DFT results

[PET-OMAD-S (machine-learned potential)] VGe2 (vanadium digermanide) (I4/mmm, #139): elastic-constant Debye temperature TD = 491.0 K